{"compound": "Co at the Σ5 (310)/[001] symmetric tilt GB in body-centred cubic Nb", "system": "Γ = 1/0.86 atoms/nm²", "method": "PBEsol", "remark": "only its sign in r2SCAN was checked against measurements; the two sides sheared, so it depends on the coverage", "Rice-Wang change in work of separation per solute atom, solute left in its as-cleaved position (negative if embrittling) [eV]": 0.90}
{"compound": "Si-O acid hydrolysis step in wet etching of Al silicate with aqueous H₃O⁺ (cluster model Si(OH)₃-OAl(OH)₂(H₂O))", "system": "3 extra explicit H2O, [etchant] = 1 M, associative alternative to the lowest pathway found", "method": "ωB97M-V/C-PCM//B3LYP-D4", "remark": "this method missed its lab check; the metal has fewer neighbors than in many solids, so may react far more easily than its film; the metal may hold too few waters; forms with a further bridge, which can be much lower, were left out", "Gibbs free energy of activation ΔG‡ at 25 °C for the greatest climb from the reactants or any previously reached minimum [kJ mol⁻¹]": 83.9}